| Crystal | Symmetry | Functional | Static permittivity |
|---|---|---|---|
| PbClBr | P4/nmm | PBE | 45.6 |